Task: estimate the the Bethe-Salpeter equation for an X-ray absorption spectrum (on r2SCAN's bands) result for (NF₃)₂·HF (#5).
Answer: cross-section at the first peak of the N K edge by the Bethe-Salpeter equation 21.65 Mb